{"compound": "B31 nickel monosilicide", "system": "+2.4% biaxial strain in the (001) plane, other dimensions held", "method": "GGA-PBEsol", "mean distance to the nearest neighbour [Å]": 2.292, "shortest distance from Ni to its first shell of neighbours [Å]": 2.292, "longest distance from Ni to its first shell of neighbours [Å]": 2.699}
{"compound": "Ba1 Bi1 Na1 O6 Zr1", "space_group": "F-43m, cubic", "system": "+0.5% biaxial strain in the (001) plane", "method": "HSE06@PBE", "calculated smallest direct gap [eV]": 3.095}
{"compound": "Co6 Eu1 Ge6", "space_group": "Cmcm, orthorhombic", "method": "PBE+U", "formation energy [eV/atom]": -0.24}
{"compound": "titanium orthosilicate (TiSiO4)", "space_group": "C2, monoclinic", "system": "+2% biaxial strain in the (001) plane", "method": "GGA-PBEsol", "lattice constant a [Å]": 5.705, "lattice constant b [Å]": 9.880, "lattice constant c [Å]": 8.884, "density [g/cm³]": 1.856, "mean distance to the nearest neighbour [Å]": 1.671, "shortest distance from O to its first shell of neighbours [Å]": 1.613}
{"compound": "Ba3 O9 Sn1 Ti2", "space_group": "Amm2, orthorhombic", "method": "PBE0", "calculated smallest direct gap [eV]": 4.761}
{"compound": "HfNiSi2", "space_group": "Pmm2", "system": "at 10 GPa", "method": "GGA-PBEsol", "volume [Å³/atom]": 13.6}
{"compound": "cubic vanadium carbide", "method": "GGA-PBE", "density of states within about 0.2 eV of the Fermi level [states/eV per atom]": 0.565, "mean Fermi velocity [10⁵ m/s]": 4.665}
{"compound": "Nb1 S5 Ta1", "space_group": "Imma, orthorhombic", "system": "at 1 GPa", "method": "GGA-PBE", "remark": "doubtful: the average over energy may be far from the value at the Fermi level itself, and can even change the other way", "density of states within about 0.4 eV of the Fermi level [states/eV per atom]": 0.419}
{"compound": "O6 Pb1 Sn1 Ti2", "space_group": "P4/mmm, tetragonal", "method": "revPBE", "calculated smallest direct gap [eV]": 1.339}
{"compound": "Co2 Fe1 Ni1", "space_group": "C2/m, monoclinic", "system": "+3% uniaxial strain along [010], other dimensions held", "method": "GGA-PBE", "density of states within about 0.2 eV of the Fermi level [states/eV per atom]": 1.086, "mean Fermi velocity [10⁵ m/s]": 2.630, "spin polarisation near the Fermi level [%]": -70.62, "largest spin moment on one atom [μB]": 2.672, "energy relative to the unstrained cell [meV/atom]": 8.511, "uniaxial stress, positive in tension [GPa]": 8.329}
{"compound": "Hf3ZrO8", "space_group": "P-42m", "system": "-1.5% biaxial strain in the (001) plane", "method": "PET-OMAD-S (machine-learned potential)", "energy relative to the unstrained cell [meV/atom]": 8.848, "mean in-plane stress, positive in tension [GPa]": -8.905}
{"compound": "C3 Mo2 Si1 Zr2", "space_group": "P63mc, hexagonal", "system": "-2% uniaxial strain along [0001]", "method": "PET-MAD-S 1.6 (machine-learned potential)", "volume [Å³/atom]": 12.8}
{"compound": "O2 Pb1 S1 Ti1", "space_group": "P4mm, tetragonal", "system": "at 10 GPa", "method": "GGA-PBE", "volume [Å³/atom]": 15.3}
{"compound": "defect chalcopyrite zinc indium telluride", "system": "+0.5% biaxial strain in the (001) plane", "method": "HSE06@PBE", "calculated smallest direct gap [eV]": 1.658, "experiment": "unstrained ZnIn2Te4 (I-4): smallest direct gap = 1.87 eV (reflectivity)"}
{"compound": "In2 S1 Se1", "space_group": "R3m, rhombohedral", "method": "DFT-LDA", "electron effective mass [m_e]": 0.08}
{"compound": "Al1 In1 O3", "space_group": "P63/mmc, hexagonal", "method": "GGA-PBE", "electron effective mass [m_e]": 0.26}
{"compound": "ZnPbO2", "space_group": "P4mm", "method": "rev-vdW-DF2", "calculated smallest direct gap [eV]": 1.121}
{"compound": "cadmium oxide (CdO)", "system": "two-dimensional (2D) nanosheet", "method": "HSE06 hybrid DFT", "electron affinity [eV]": 3.82}
{"compound": "Ag4 Co1 Pd1 Sn2", "space_group": "Pm, monoclinic", "method": "SevenNet-l3i5 (machine-learned potential)", "lowest optical phonon at the zone centre (negative if imaginary) [cm⁻¹]": 49.76}
{"compound": "Ge1 Si1 W1", "space_group": "I4mm, tetragonal", "system": "+2.25% biaxial strain in the (100) plane, other dimensions held", "method": "GGA-PBEsol", "mean distance to the nearest neighbour [Å]": 2.663, "shortest distance from W to its first shell of neighbours [Å]": 2.659, "longest distance from W to its first shell of neighbours [Å]": 2.814}
{"compound": "Mo2 Ta1 W2", "space_group": "C2/m, monoclinic", "system": "+1.6% biaxial strain in the (001) plane", "method": "GGA-PBEsol", "calculated band gap [eV]": 0.00}
{"compound": "Ge2Bi2Te5", "space_group": "Cm", "system": "-2% biaxial strain in the (100) plane", "method": "PET-OMat-S (machine-learned potential)", "volume [Å³/atom]": 33.2}
{"compound": "H2 K1 Rb1", "space_group": "P4/mmm, tetragonal", "method": "PBE+SOC", "remark": "without LO-TO splitting", "highest zone-center phonon [cm-1]": 624}
{"compound": "Cu1 Pt3", "space_group": "Pmmm, orthorhombic", "system": "+2.4% uniaxial strain along [001]", "method": "GGA-PBE", "remark": "doubtful", "uniaxial stress, positive in tension [GPa]": 3.294}